First-principles data

SevenNet-l3i5+D3(BJ) (machine-learned potential) predicts that Mg3H4O5 (No. 164) (-2% strain applied along the [1-100] axis) has an average volume per atom of 8 Å^3/atom. PET-OMAD-S (machine-learned potential) predicts that GaAl2N3 (P3m1) has an average volume per atom of 11 Å^3/atom.